Q: What does DD-RSH-CAM give for B on the Se site in ZnSe?
A: The distance from the B atom to its nearest neighbour, Zn (charge +1) is 2.09 Å, the displacement of the B atom from the lattice site (charge +1) is 0.71 Å, the distance from the B atom to its nearest neighbour, Zn (charge 0) is 2.09 Å, the displacement of the B atom from the lattice site (charge 0) is 0.46 Å, the distance from the B atom to its nearest neighbour, Zn (charge -1) is 2.10 Å and the displacement of the B atom from the lattice site (charge -1) is 0.10 Å.